First-principles data

According to HSE06 on r²SCAN geometries, an O atom (bonded to 1 In, 1 Ga and 2 Zn at 1.87 to 2.18 Å) in amorphous-phase InGaZnO4 (melt-quench model no. 5, without defects) (remark: such values missed their lab check; a learned potential made the glass) has a nuclear quadrupole coupling constant C_Q of ¹⁷O of -1.82 MHz.